DFT results

formula  system  method  remark  result
oxygen vacancy near the a-Al₂O₃/a-InGaZn₄O₇ interface  0.2 Å into the amorphous InGaZn4O7 from interface 2  HISS  one site in one model; a metastable level in HSE06; the glass itself may hold the carrier; a lower structure may be missing; the same calculation in HSE06 missed its lab check  thermodynamic charge-state transition energy (+2/+1) measured from the valence band top of amorphous InGaZn₄O₇ 3.37 eV
V_O with added N near the a-HfO₂/a-InGaZn₄O₇ interface  6.7 Å into the amorphous InGaZn4O7 from interface 1  TASK  one site in one model; the glass itself may hold the carrier; includes a wider rearrangement of the stack; the same calculation in HSE06 missed its lab check  thermodynamic charge-state transition energy (+3/+2) measured from the valence band top of amorphous InGaZn₄O₇ 0.50 eV; thermodynamic charge-state transition energy (+2/+1) measured from the valence band top of amorphous InGaZn₄O₇ 0.72 eV; thermodynamic charge-state transition energy (+2/0) measured from the valence band top of amorphous InGaZn₄O₇ 0.74 eV; thermodynamic charge-state transition energy (+1/-1) measured from the valence band top of amorphous InGaZn₄O₇ 0.76 eV